Calculated properties

Task: estimate the HSE06 (relaxed in HSE06) result for interstitial O in amorphous Ga2O3 (at a site where it rests at charge 0 as a peroxide ion, with O bonded to Ga at 1.92 Å, Ga at 2.08 Å, and O bonded to Ga at 1.89 Å, Ga at 2.10 Å, Fermi level at the conduction band minimum, against ½O2) (remark: a learned potential made the glass; not checked against measurements, and a related check on crystals missed; one site in one model).
Answer: energy of formation for charge state 0 1.33 eV and energy of formation for charge state -1 -0.09 eV

Q: What does r2SCAN+rVV10//rev-vdW-DF2 give for the TaCl₂ adsorbate on an ε-TaN(10-11) slab with N termination (remark: the same calculation in rev-vdW-DF2 missed its lab check)?
A: The formation energy (reference species: Ta(s), HCl(g), H₂(g)) is -3.86 eV.

Task: estimate the rev-vdW-DF2 result for CH₃CCHCCH on Co/Si-terminated CoSi(100) (remark: this method missed its lab check).
Answer: formation energy with CH₄(g) and H₂(g) as reference states 4.59 eV

Task: estimate the HISS result for a germanium vacancy (V_Ge) near the interface of SiO₂ with (001)-oriented Si₀.₇₅Ge₀.₂₅ biaxially strained to match silicon (2.1 Å into the Si0.75Ge0.25 from interface 1, at a site bonded to 1 Ge + 3 Si, Fermi level at the VBM of Si0.75Ge0.25, against Ge) (remark: one site in one model; the defect moves or rebonds away from this site; includes a wider rearrangement of the stack; not checked against measurements).
Answer: formation energy for a defect charge of 0 2.22 eV

Task: estimate the optB88-vdW//rev-vdW-DF2 result for CHCHCO on the (111) surface of rhodium (remark: the same calculation in rev-vdW-DF2 missed its lab check).
Answer: E_form (ref. CH₄(g), H₂O(g), H₂(g)) 3.27 eV

Q: What does optB88-vdW//rev-vdW-DF2 give for SiIN(C(CH₃)(NCH₃))(CH₃)* on CoSi₂(111) (Si-terminated) (remark: the same calculation in rev-vdW-DF2 missed its lab check)?
A: The formation energy with gas-phase CH₄, NH₃, SiH₄, HI and H₂ molecules as reference is 1.21 eV.

Task: estimate the DD-PBE0 result for a-InGaZnO (In:Ga:Zn = 5:1:6) with one O atom replaced by Cl (site average, E_F at the conduction-band edge, referenced to ½Cl₂ and ½O₂) (remark: a learned potential made the glass; not checked against measurements; some sites trap no further electrons).
Answer: energy of formation for charge state +1 1.65 eV

Q: What does r2SCAN+rVV10//rev-vdW-DF2 give for SiBr2Cl adsorbed on Sc/Si-terminated ScSi(010) (axes c < a < b) (remark: the same calculation in rev-vdW-DF2 missed its lab check; the program warned about an electronic state; some starts fell apart, so it may be short-lived)?
A: The energy of formation from HCl(g), SiH₄(g), HBr(g) and H₂(g) is -4.96 eV.

Task: estimate the r2SCAN+rVV10//rev-vdW-DF2 result for CH2 adsorbed on Al-terminated θ-CuAl2(001) precovered with 8.2 CH3 per nm² (1.46 nm² cell) (remark: the same calculation in rev-vdW-DF2 missed its lab check on clean surfaces; the surface itself rearranges; the layer rearranges into a higher form than its reference, and a lower one may exist).
Answer: formation energy with CH₄(g) and H₂(g) as reference states 1.57 eV and change in E_ads with respect to the pristine surface (positive = less strongly bound) 1.41 eV

Task: estimate the HISS result for Cl interstitial in amorphous In-Zn-O (In:Zn = 1:3) (at a site where it rests at charge -1 as a chloride ion, with Cl bonded to Zn at 2.51 Å, Zn at 2.53 Å, In at 2.71 Å, Zn at 2.75 Å, Fermi level at the conduction band minimum, against ½Cl2) (remark: a learned potential made the glass; not checked against measurements; one site in one model).
Answer: energy of formation for charge state -1 -0.98 eV

Q: What does HISS give for interstitial molecular N₂ in amorphous In-Ga-Zn-O with In:Ga:Zn of 3:2:1 (void-adjacent site average, E_F = E_CBM, vs. N₂(g)) (remark: a learned potential made the glass; not checked against measurements; without dispersion)?
A: The energy of formation for charge state 0 is 1.42 eV.

Q: What does r2SCAN+rVV10//rev-vdW-DF2 give for CoH(PF₃)₂ on the (0001) surface of cobalt (remark: the same calculation in rev-vdW-DF2 missed its lab check; some starts fell apart, so it may be short-lived)?
A: The formation energy relative to Co(s), HF(g), PH₃(g) and H₂(g) is -5.20 eV.

Task: estimate the HSE06 (relaxed in HSE06) result for interstitial molecular O₂ in amorphous gallium zinc oxide (Ga:Zn = 1:1) (void-adjacent site where it sits as triplet O₂ in charge state 0, neither O bonded to a metal, E_F at the CBM, relative to O₂ gas) (remark: a learned potential made the glass; not checked against measurements, and a related check on crystals missed; without dispersion; one site in one model).
Answer: energy of formation for charge state 0 1.15 eV, energy of formation for charge state -1 0.28 eV and energy of formation for charge state -2 -0.43 eV

Task: estimate the r2SCAN result for F_O in low-density a-InGaZnO₄ (5.53 g/cm³) (at an O site originally bonded to Zn at 2.07 Å, In at 2.09 Å, In at 2.15 Å, Zn at 2.17 Å, Fermi level at the conduction band minimum, against ½F2 and ½O2) (remark: a learned potential made the glass; not checked against measurements; one site in one model).
Answer: energy of formation for charge state +1 -1.15 eV

Q: What does r2SCAN give for interstitial O near the interface of HfO2/SiO2 on Si(001) (0.8 Å into the Si from interface 1, the upper (001) face of Si against SiO2, bonded to 2 Si at charge 0, Fermi level at the VBM of Si, against O2 molecules) (remark: one site in one model; not converged with the cell's size; not checked against measurements)?
A: The formation energy for a defect charge of 0 is -4.25 eV.

Task: estimate the DD-PBE0 result for one added water molecule (whole or as two hydroxyls) in amorphous In-Ga oxide (In:Ga = 3:1) (at a site beside a void where it rests at charge 0 as two hydroxyls, with O bonded to In at 2.08 Å, In at 2.18 Å, and O bonded to Ga at 2.02 Å, In at 2.11 Å, Fermi level at the conduction band minimum, against water vapour) (remark: a learned potential made the glass; not checked against measurements, and a related check on crystals missed; without dispersion; one site in one model).
Answer: energy of formation for charge state 0 -0.56 eV

Task: estimate the rev-vdW-DF2 result for NiCl adsorbed on the (010) surface of NiSi with mixed Ni/Si termination (lattice parameters b < a < c) (remark: this method missed its lab check).
Answer: formation energy (reference species: Ni(s), HCl(g), H₂(g)) -1.60 eV

Q: What does RPBE//rev-vdW-DF2 give for CH₃C(C)O on the (111) surface of iridium (remark: the same calculation in rev-vdW-DF2 missed its lab check)?
A: The E_form (ref. CH₄(g), H₂O(g), H₂(g)) is 3.84 eV.

Task: estimate the DD-PBE0 result for F on O's site in amorphous In2O3 (at an O site originally bonded to In at 2.12 Å, In at 2.15 Å, In at 2.17 Å, In at 2.47 Å, Fermi level at the conduction band minimum, against ½F2 and ½O2) (remark: a learned potential made the glass; not checked against measurements; one site in one model).
Answer: energy of formation for charge state +1 -1.33 eV

Task: estimate the r2SCAN result for V_O defect in the interface region of a-Al₂O₃ on a-In₃GaZn₂O₈ (mixed Al/In coordination (2 Al, 1 In), 2.0 Å inside a-Al₂O₃ from interface 1, E_F at the top of the a-In₃GaZn₂O₈ valence band, μ set by molecular O₂) (remark: one site in one model; a nearby site is lower; a lower state of another sort isn't counted; a lower structure may be missing; not checked against measurements).
Answer: formation energy for a defect charge of +2 1.22 eV

Task: estimate the optB88-vdW//rev-vdW-DF2 result for Ta(CH₃C(CH₂)CH₃)I4 adsorbed on the Al-terminated Al₃Ta(110) surface (remark: the same calculation in rev-vdW-DF2 missed its lab check).
Answer: formation energy relative to Ta(s), CH₄(g), HI(g) and H₂(g) -2.09 eV

Task: estimate the rev-vdW-DF2 result for chain-C6 adsorbed on Ru(0001) (chain-C6: a chain of bare carbon atoms) (remark: this method missed its lab check).
Answer: formation energy with CH₄(g) and H₂(g) as reference states 9.03 eV

Task: estimate the rev-vdW-DF2 result for WHO2Cl adsorbed on W(110) (remark: this method missed its lab check; some starts fell apart, so it may be short-lived).
Answer: formation energy relative to W(s), HCl(g), H₂O(g) and H₂(g) -3.84 eV

Task: estimate the RPBE//rev-vdW-DF2 result for CH₃C(C)CH₃ on Al/Co-terminated CoAl(110) (remark: the same calculation in rev-vdW-DF2 missed its lab check).
Answer: formation energy with CH₄(g) and H₂(g) as reference states 3.97 eV